Computed values

Q: What does rev-vdW-DF2 give for the reaction CH₂CH* → CH₂* + CH* on Ru/Si-terminated CsCl-type RuSi(110) (remark: not checked against measurements)?
A: The reaction energy at infinite separation of the adsorbed species is 0.91 eV.

Task: estimate the RPBE//rev-vdW-DF2 result for the reaction Si(CH3)(OC(CF3)(CHC(CF3)(O)))* → hfac* + SiCH3* on Ru(0001) (hfac: hexafluoroacetylacetonate) (remark: not checked against measurements).
Answer: reaction energy at infinite separation of the adsorbed species -0.17 eV

Task: estimate the r²SCAN+rVV10//rev-vdW-DF2 result for CH₃F(a) → CH₃(a) + F(a) on the Ir(111) facet (remark: not checked against measurements).
Answer: reaction energy at infinite separation of the adsorbed species -0.51 eV

Q: What does optB88-vdW//rev-vdW-DF2 give for the dissociation of adsorbed SiHI₃ into adsorbed SiI₃ and adsorbed H on the Si-terminated (021) surface of C49-TiSi₂ (indexed with a < c < b) (remark: not checked against measurements; the surface itself rearranges; an adsorbate has partly split)?
A: The reaction energy at infinite separation of the adsorbed species is -1.04 eV.

Task: estimate the optB88-vdW//rev-vdW-DF2 result for the reaction CH2CHCC* → CHCHCC* + H* on Mo(321) (remark: not checked against measurements).
Answer: reaction energy at infinite separation of the adsorbed species -0.36 eV

Task: estimate the rev-vdW-DF2 result for the elementary step MoO₂Cl₂* → MoO₂Cl* + Cl* on β-Mo₂N(001) (Mo/N termination) (remark: this method puts whole depositions too far uphill).
Answer: reaction energy at infinite separation of the adsorbed species 0.34 eV

Q: What does r²SCAN+rVV10//rev-vdW-DF2 give for the reaction Al(N(CH3)2)(Cp)* → Al(N(CH3)2)* + (Cp)* on Al-terminated Al3Ta(110) (remark: this method puts whole depositions too far uphill)?
A: The reaction energy at infinite separation of the adsorbed species is 0.80 eV.

Q: What does rev-vdW-DF2 give for H atom transfer from adsorbed CHNH to the Si-terminated (112) surface of tetragonal WSi₂, leaving HCN* (remark: not checked against measurements; the surface itself rearranges)?
A: The reaction energy at infinite separation of the adsorbed species is -0.31 eV.

Task: estimate the RPBE//r²SCAN+rVV10 result for the etch step *Ga + *AsH + HF(g) + HF(g) → *Ga-F + *AsH-H + HF(g) (HF splitting its H-F bond over Ga and AsH, with a second HF as the proton's relay) on GaAs(110), with one OH on each top Ga and one H on each top As (in-plane supercell area: 1.35 nm2) (remark: not checked against measurements; an adsorbed atom ends beneath the surface; the surface is metastable, as it has a lower form).
Answer: best-site net reaction energy including product desorption, relative to the separated reactants 0.24 eV

Q: What does HSE06-D3(BJ)//r²SCAN+rVV10 give for the reaction Mo(cht)(CO)3 → Mo(cht)(CO)2* + CO (Mo(cht)(CO)3 = tricarbonyl(cycloheptatriene)molybdenum) at a full inhibitor layer of trimethoxy(propyl)silane (bound by Si(nPr)(OMe)3 + H* → SiC5H13O2* + CH4O; 2.8 per nm²), less one molecule per cell, on amorphous SiO₂ surface bearing 4.1 OH groups per nm² (1.45 nm² periodic slab model) (remark: not checked against measurements; one patch of a glass that a learned potential made; the slab has a lower form)?
A: The reaction energy from the separated reactants to the adsorbed products is 0.40 eV and the energy of the separated products relative to the separated reactants is 0.71 eV.

Task: estimate the r²SCAN+rVV10//rev-vdW-DF2 result for the surface reaction Al(N(CH₃)₂)2F(ads) → Al(N(CH₃)₂)2(ads) + F(ads) on Al₃Ti(110) with Al termination (remark: this method puts whole depositions too far uphill).
Answer: reaction energy at infinite separation of the adsorbed species 0.54 eV

Q: What does rev-vdW-DF2//r²SCAN+rVV10 give for the reaction SiMe3(NEt2) → SiMe3* + NEt2* (SiMe3(NEt2) = (diethylamino)trimethylsilane) on amorphous HfO₂ surface bearing 6.7 OH groups per nm² (1.19 nm² periodic slab model) (remark: not checked against measurements; a product has no bond to the surface, and might desorb; one patch of a glass that a learned potential made)?
A: The reaction energy from the separated reactants to the adsorbed products is -0.39 eV.

Q: What does r²SCAN+rVV10 give for the reaction SiHCl(g) → SiHCl* (addition to dangling bonds; one Si atom bonds to the bare site) at a bare C atom on 4H-SiC(0001̄) that is otherwise covered with H (C-H at a neighbouring site, 0.98 nm² periodic surface cell) (remark: not checked against measurements)?
A: The reaction energy with the separated reactants as the zero of energy, to the product is -3.15 eV.

Q: What does r²SCAN+rVV10//rev-vdW-DF2 give for Ti(NH₂)I₃* → Ti(NH)I₃* + H* on N/Ti-terminated TiN(100) (remark: this method puts whole depositions too far uphill)?
A: The reaction energy at infinite separation of the adsorbed species is 0.58 eV.

Q: What does RPBE//rev-vdW-DF2 give for the reaction Ni(CH2CHCH2)(Cp)* → Ni(CH2CHCH2)* + (Cp)* on Si-terminated NiSi2(111) (remark: this method puts whole depositions too far uphill)?
A: The reaction energy at infinite separation of the adsorbed species is -1.20 eV.

Task: estimate the rev-vdW-DF2//r²SCAN+rVV10 result for the reaction O-H* + (O)2Sn(NMe2)2* → (O)3Sn(NMe2)* + HNMe2 (later ligand exchange; following O-H* + Sn(NMe2)4 → O-Sn(NMe2)3* + HNMe2 and then O-H* + O-Sn(NMe2)3* → (O)2Sn(NMe2)2* + HNMe2; the grafted Sn is bonded to two O of the surface) on hydroxylated rutile SnO₂(110) with 4.7 terminal OH and 4.7 bridging OH per nm² (1.29 nm² simulation cell) (remark: not checked against measurements; sensitive to the slab's thickness; the proton has already passed before the step; the starting fragment isn't quite the equation's).
Answer: reaction energy with products at infinite separation 1.86 eV and reaction energy to the separated products at the best site found 0.96 eV